Calculated properties

Q: What does r²SCAN with semicore states give for an O atom (bonded to 3 In at 2.08 to 2.13 Å) in InGaZnO4 with an amorphous structure (melt-quench model no. 6, without defects) (remark: such values missed their lab check; a learned potential made the glass)?
A: The oxygen-17 quadrupolar coupling C_Q is 5.21 MHz.

Task: estimate the HSE06 on r²SCAN geometries result for an O atom (bonded to 4 Ga; 2.78 Å from the defect) at an O vacancy holding one H (charge +1; as H on metal; the missing O was bonded to 2 Ga and 1 Zn; nearest metals Ga at 1.9 Å, Ga at 2.0 Å, Ga at 3.2 Å, Ga at 3.3 Å and Zn at 3.5 Å) in amorphous gallium-zinc oxide (5:1 Ga:Zn) (remark: such values missed their lab check; a learned potential made the glass).
Answer: oxygen-17 quadrupolar coupling C_Q 3.47 MHz

Q: What does r²SCAN give for an O atom (bonded to 2 Ga and 1 Zn; 3.86 Å from the defect) at an O vacancy (charge +2; the missing O was bonded to 1 Ga and 3 Zn; nearest metals Zn at 2.2 Å, Ga at 2.5 Å, Zn at 2.6 Å, Zn at 2.7 Å and Zn at 3.4 Å) in a-InGaZnO (In:Ga:Zn = 1:3:6) (remark: such values missed their lab check; a learned potential made the glass)?
A: The oxygen-17 quadrupolar coupling C_Q is 5.06 MHz and the EFG asymmetry parameter η is 0.48.

Q: What does r²SCAN give for an O atom (bonded to 3 Ga; 2.47 Å from the defect) at an O vacancy holding one H (charge +1; as H on metal; the missing O was bonded to 3 Ga; nearest metals Ga at 1.7 Å, Ga at 1.8 Å, Ga at 2.4 Å, Ga at 3.0 Å and Ga at 3.1 Å) in Ga2O3 with an amorphous structure (remark: such values missed their lab check; a learned potential made the glass; includes a lasting rearrangement of the glass)?
A: The oxygen-17 quadrupolar coupling C_Q is 5.58 MHz and the EFG asymmetry parameter η is 0.33.

Q: What does LAK on r²SCAN geometries give for an O atom (bonded to 3 In and 1 Zn; 3.04 Å from the defect) at an O vacancy (charge +2; the missing O was bonded to 1 In and 2 Zn; nearest metals In at 2.4 Å, Zn at 2.4 Å, Zn at 2.7 Å, In at 3.6 Å and In at 3.7 Å) in amorphous indium-zinc oxide (5:1 In:Zn) (remark: such values missed their lab check; a learned potential made the glass)?
A: The oxygen-17 quadrupolar coupling C_Q is -1.88 MHz.

Q: What does HSE06 on r²SCAN geometries give for an O atom (bonded to 1 In, 1 Ga and 2 Zn at 1.85 to 2.38 Å) in amorphous In-Ga-Zn oxide (In:Ga:Zn = 2:1:2) (defect-free, quenched sample 1) (remark: such values missed their lab check; a learned potential made the glass)?
A: The oxygen-17 quadrupolar coupling C_Q is 2.76 MHz.

Task: estimate the HSE06 on r²SCAN geometries result for an O atom (bonded to 2 Ga and 1 Zn at 1.86 to 1.92 Å) in amorphous gallium-zinc oxide (1:1 Ga:Zn) (melt-quench model no. 2, without defects) (remark: such values missed their lab check; a learned potential made the glass).
Answer: oxygen-17 quadrupolar coupling C_Q 5.38 MHz

Q: What does HSE06 on r²SCAN geometries give for an O atom (bonded to 2 In, 1 Ga and 1 Zn; 3.41 Å from the defect) at an O vacancy (charge 0; the missing O was bonded to 2 In and 2 Zn; nearest metals Zn at 1.6 Å, In at 1.7 Å, In at 2.4 Å, Zn at 2.4 Å and Zn at 3.7 Å) in a-InGaZnO (In:Ga:Zn = 2:1:3) (remark: such values missed their lab check; a learned potential made the glass)?
A: The oxygen-17 quadrupolar coupling C_Q is -2.51 MHz.

Task: estimate the HSE06 on r²SCAN geometries result for an O atom (bonded to 1 In and 3 Zn; 4.00 Å from the defect) at an O vacancy (charge +2; the missing O was bonded to 2 In and 2 Zn; nearest metals In at 1.8 Å, Zn at 2.2 Å, Zn at 2.5 Å, In at 2.9 Å and Zn at 3.2 Å) in amorphous In-Zn oxide (In:Zn = 1:5) (remark: such values missed their lab check; a learned potential made the glass).
Answer: oxygen-17 quadrupolar coupling C_Q 1.23 MHz

Task: estimate the LAK on r²SCAN geometries result for an O atom (bonded to 3 In and 1 Zn at 1.98 to 2.59 Å) in a-InGaZnO (In:Ga:Zn = 3:1:2) (melt-quench model no. 2, without defects) (remark: such values missed their lab check; a learned potential made the glass).
Answer: oxygen-17 quadrupolar coupling C_Q 1.63 MHz

Q: What does r²SCAN with semicore states give for an O atom (bonded to 4 Zn at 1.91 to 2.00 Å) in amorphous gallium-zinc oxide (1:5 Ga:Zn) (melt-quench model no. 1, without defects) (remark: such values missed their lab check; a learned potential made the glass)?
A: The oxygen-17 quadrupolar coupling C_Q is 1.40 MHz.

Task: estimate the HSE06 on r²SCAN geometries result for an O atom (bonded to 3 In and 1 Ga; 2.49 Å from the defect) at interstitial H (charge +1; as a hydroxyl; nearest metals In at 2.4 Å, In at 2.5 Å, Ga at 2.6 Å, In at 2.8 Å and In at 3.0 Å) in a-InGaZnO (In:Ga:Zn = 2:1:1) (remark: such values missed their lab check; a learned potential made the glass).
Answer: oxygen-17 quadrupolar coupling C_Q -3.37 MHz